{"compound": "a-InGaZnO (In:Ga:Zn = 2:1:1)", "system": "In atom (bonded to 5 O at 2.04 to 2.21 Å), sample 4, generated by quenching, no defect introduced", "method": "r²SCAN with semicore states", "remark": "such values missed their lab check, which had only other elements; a learned potential made the glass", "quadrupole coupling C_Q of ¹¹⁵In [MHz]": 278}
{"compound": "amorphous-phase InGaZnO₄", "system": "In atom (bonded to 5 O at 2.01 to 2.36 Å), sample 4, generated by quenching, no defect introduced", "method": "r²SCAN with semicore states", "remark": "such values missed their lab check, which had only other elements; a learned potential made the glass", "quadrupole coupling C_Q of ¹¹⁵In [MHz]": -264}
{"compound": "a-In-Zn-O (cation ratio In:Zn = 2:1)", "system": "In atom (bonded to 5 O; 2.60 Å from the defect) at interstitial H (charge -1; as a hydroxyl; nearest metals Zn at 2.5 Å, Zn at 2.6 Å, In at 2.6 Å, In at 2.6 Å and In at 2.8 Å)", "method": "LAK on r²SCAN geometries", "remark": "such values missed their lab check, which had only other elements; a learned potential made the glass; it may ionize in a larger cell; metals trap two of the electrons, and in HSE06 such forms are almost never as stable as charge +1; includes a lasting rearrangement of the glass", "quadrupole coupling C_Q of ¹¹⁵In [MHz]": 111}
{"compound": "a-In-Ga-O (cation ratio In:Ga = 3:1)", "system": "In atom (bonded to 5 O and 1 H; to 6 O without the defect; 1.98 Å from the defect) at an O vacancy holding two H (charge 0; as two H on metals; the missing O was bonded to 1 In and 2 Ga; nearest metals Ga at 1.8 Å, In at 2.2 Å, Ga at 2.5 Å, Ga at 2.9 Å and Ga at 3.5 Å)", "method": "HSE06 on r²SCAN geometries", "remark": "such values missed their lab check, which had only other elements; a learned potential made the glass", "quadrupole coupling C_Q of ¹¹⁵In [MHz]": 118}
{"compound": "a-InGaZnO (In:Ga:Zn = 4:1:1)", "system": "In atom (bonded to 5 O; 2.79 Å from the defect) at interstitial H (charge -1; as a hydroxyl; nearest metals In at 2.4 Å, Zn at 2.6 Å, In at 2.8 Å, In at 2.8 Å and In at 3.1 Å)", "method": "HSE06 on r²SCAN geometries", "remark": "such values missed their lab check, which had only other elements; a learned potential made the glass; metals trap two of the electrons, and in HSE06 such forms are almost never as stable as charge +1; includes a lasting rearrangement of the glass", "quadrupole coupling C_Q of ¹¹⁵In [MHz]": -185}
{"compound": "a-In-Zn-O (cation ratio In:Zn = 5:1)", "system": "In atom (neighbours O at 2.07, 2.12, 2.12 and 2.28 Å; H at 1.98 and 2.10 Å; nearest metal Zn at 3.14 Å; 1.98 Å from the defect) at an O vacancy holding two H (charge 0; as two H on metals; the missing O was bonded to 3 In; nearest metals In at 2.0 Å, In at 2.1 Å, In at 2.3 Å, In at 2.8 Å and In at 3.3 Å)", "method": "LAK on r²SCAN geometries", "remark": "such values missed their lab check, which had only other elements; a learned potential made the glass", "quadrupole coupling C_Q of ¹¹⁵In [MHz]": 213, "field-gradient asymmetry η": 0.38}
{"compound": "a-InGaZnO (In:Ga:Zn = 10:1:1)", "system": "In atom (with a share of the trapped electrons; neighbours O at 2.20, 2.20, 2.25 and 2.31 Å; nearest metal In at 2.99 Å; 1.68 Å from the defect) at an O vacancy (charge 0; the missing O was bonded to 3 In; nearest metals In at 1.7 Å, In at 2.1 Å, In at 2.1 Å, In at 3.1 Å and In at 3.6 Å)", "method": "HSE06 on r²SCAN geometries", "remark": "such values missed their lab check, which had only other elements; a learned potential made the glass", "quadrupole coupling C_Q of ¹¹⁵In [MHz]": 254, "field-gradient asymmetry η": 0.70}
{"compound": "amorphous In-Ga-Zn oxide (In:Ga:Zn = 2:1:2)", "system": "In atom (bonded to 5 O; 3.61 Å from the defect) at an O vacancy holding one H (charge -1; as H on metal; the missing O was bonded to 1 In, 1 Ga and 1 Zn; nearest metals Ga at 1.9 Å, Zn at 1.9 Å, In at 2.2 Å, In at 3.5 Å and Ga at 3.5 Å)", "method": "HSE06 on r²SCAN geometries", "remark": "such values missed their lab check, which had only other elements; a learned potential made the glass; it may ionize in a larger cell; metals trap two of the electrons, and in HSE06 such forms are almost never as stable as charge +1; the sign means little, as η is near 1", "quadrupole coupling C_Q of ¹¹⁵In [MHz]": 162}
{"compound": "amorphous In-Ga-Zn oxide (In:Ga:Zn = 2:2:1)", "system": "In atom (bonded to 5 O at 2.04 to 2.30 Å), defect-free, quenched sample 5", "method": "DFT-r2SCAN", "remark": "such values missed their lab check, which had only other elements; a learned potential made the glass", "quadrupole coupling C_Q of ¹¹⁵In [MHz]": -147, "field-gradient asymmetry η": 0.84}
{"compound": "a-InGaZnO (In:Ga:Zn = 1:1:2)", "system": "In atom (with a share of the trapped electrons; neighbours O at 2.16, 2.18, 2.19 and 2.38 Å; nearest metal In at 2.86 Å; 2.07 Å from the defect) at an O vacancy holding one H (charge -1; as H on metal; the missing O was bonded to 1 In, 1 Ga and 2 Zn; nearest metals In at 1.7 Å, In at 2.1 Å, Zn at 2.2 Å, Ga at 2.7 Å and Zn at 3.2 Å)", "method": "HSE06 on r²SCAN geometries", "remark": "such values missed their lab check, which had only other elements; a learned potential made the glass; metals trap two of the electrons, and in HSE06 such forms are almost never as stable as charge +1; includes a lasting rearrangement of the glass", "quadrupole coupling C_Q of ¹¹⁵In [MHz]": -268, "field-gradient asymmetry η": 0.72}
{"compound": "a-In-Zn-O (cation ratio In:Zn = 1:3)", "system": "In atom (bonded to 6 O at 2.12 to 2.30 Å) (the lower in coupling of 2 such), sample 3, generated by quenching, no defect introduced", "method": "LAK on r²SCAN geometries", "remark": "such values missed their lab check, which had only other elements; a learned potential made the glass", "quadrupole coupling C_Q of ¹¹⁵In [MHz]": -72}
{"compound": "amorphous In2O3", "system": "In atom (with a share of the trapped electrons; neighbours O at 2.08, 2.17, 2.22 and 2.25 Å; nearest metal In at 3.04 Å; 1.56 Å from the defect) at an O vacancy (charge 0; the missing O was bonded to 4 In; nearest metals In at 1.6 Å, In at 1.8 Å, In at 2.4 Å, In at 2.5 Å and In at 3.7 Å)", "method": "DFT-r2SCAN", "remark": "such values missed their lab check, which had only other elements; a learned potential made the glass", "quadrupole coupling C_Q of ¹¹⁵In [MHz]": -168, "field-gradient asymmetry η": 0.19}
{"compound": "a-In-Ga-O (cation ratio In:Ga = 1:1)", "system": "In atom (bonded to 5 O; to 6 O without the defect; 2.60 Å from the defect) at interstitial H (charge +1; as a hydroxyl; nearest metals Ga at 2.4 Å, In at 2.6 Å, In at 2.6 Å, In at 2.9 Å and In at 3.2 Å)", "method": "LAK on r²SCAN geometries", "remark": "such values missed their lab check, which had only other elements; a learned potential made the glass", "quadrupole coupling C_Q of ¹¹⁵In [MHz]": 343}
{"compound": "a-InGaZnO (In:Ga:Zn = 3:2:1)", "system": "In atom (bonded to 5 O at 2.00 to 2.51 Å), sample 1, generated by quenching, no defect introduced", "method": "r²SCAN with semicore states", "remark": "such values missed their lab check, which had only other elements; a learned potential made the glass", "quadrupole coupling C_Q of ¹¹⁵In [MHz]": -362}
{"compound": "a-InGaZnO (In:Ga:Zn = 3:1:1)", "system": "In atom (bonded to 5 O; 3.90 Å from the defect) at interstitial H (charge -1; as H on metal; nearest metals In at 1.8 Å, Ga at 1.9 Å, In at 2.8 Å, In at 3.0 Å and In at 3.2 Å)", "method": "DFT-r2SCAN", "remark": "such values missed their lab check, which had only other elements; a learned potential made the glass; usually not the lowest form at this charge; the sign means little, as η is near 1", "quadrupole coupling C_Q of ¹¹⁵In [MHz]": -191, "field-gradient asymmetry η": 0.94}
{"compound": "a-InGaZnO (In:Ga:Zn = 5:1:3)", "system": "In atom (bonded to 5 O at 2.07 to 2.17 Å) (the lower in coupling of 2 such), sample 4, generated by quenching, no defect introduced", "method": "LAK on r²SCAN geometries", "remark": "such values missed their lab check, which had only other elements; a learned potential made the glass; the sign means little, as η is near 1", "quadrupole coupling C_Q of ¹¹⁵In [MHz]": 192}
{"compound": "a-InGaZnO (In:Ga:Zn = 3:1:2)", "system": "In atom (bonded to 6 O at 2.08 to 2.36 Å), sample 6, generated by quenching, no defect introduced", "method": "r²SCAN with semicore states", "remark": "such values missed their lab check, which had only other elements; a learned potential made the glass", "quadrupole coupling C_Q of ¹¹⁵In [MHz]": 233}
{"compound": "a-InGaZnO (In:Ga:Zn = 5:1:6)", "system": "In atom (with a share of the trapped electrons; neighbours O at 2.12, 2.13 and 2.28 Å; nearest metal Zn at 2.59 Å; 2.67 Å from the defect) at interstitial H (charge -1; as a hydroxyl; nearest metals In at 2.6 Å, Zn at 2.6 Å, In at 2.7 Å, Zn at 2.7 Å and In at 2.8 Å)", "method": "LAK on r²SCAN geometries", "remark": "such values missed their lab check, which had only other elements; a learned potential made the glass; the structure isn't a minimum in HSE06; it may ionize in a larger cell; metals trap two of the electrons, and in HSE06 such forms are almost never as stable as charge +1", "quadrupole coupling C_Q of ¹¹⁵In [MHz]": -341, "field-gradient asymmetry η": 0.74}
{"compound": "a-In-Ga-O (cation ratio In:Ga = 2:1)", "system": "In atom (neighbours O at 2.12, 2.13, 2.18, 2.22 and 2.28 Å; H at 1.95 Å; nearest metal Ga at 2.95 Å; 1.95 Å from the defect) at an O vacancy holding two H (charge 0; as two H on metals; the missing O was bonded to 4 In; nearest metals In at 2.1 Å, In at 2.2 Å, In at 2.6 Å, In at 2.6 Å and In at 3.5 Å)", "method": "LAK on r²SCAN geometries", "remark": "such values missed their lab check, which had only other elements; a learned potential made the glass", "quadrupole coupling C_Q of ¹¹⁵In [MHz]": 216, "field-gradient asymmetry η": 0.71}
{"compound": "a-InGaZnO (In:Ga:Zn = 4:2:3)", "system": "In atom (bonded to 6 O; 3.99 Å from the defect) at an O vacancy (charge +2; the missing O was bonded to 1 In, 1 Ga and 1 Zn; nearest metals Zn at 2.2 Å, In at 2.2 Å, Ga at 2.3 Å, Zn at 3.3 Å and In at 3.4 Å)", "method": "DFT-r2SCAN", "remark": "such values missed their lab check, which had only other elements; a learned potential made the glass", "quadrupole coupling C_Q of ¹¹⁵In [MHz]": -104, "field-gradient asymmetry η": 0.72}
{"compound": "a-InGaZnO (In:Ga:Zn = 2:1:3)", "system": "In atom (bonded to 5 O; 3.13 Å from the defect) at an O vacancy holding one H (charge +1; as H on metal; the missing O was bonded to 1 In and 2 Zn; nearest metals Zn at 2.0 Å, Zn at 2.2 Å, In at 2.5 Å, Zn at 3.0 Å and In at 3.1 Å)", "method": "DFT-r2SCAN", "remark": "such values missed their lab check, which had only other elements; a learned potential made the glass", "quadrupole coupling C_Q of ¹¹⁵In [MHz]": -281, "field-gradient asymmetry η": 0.75}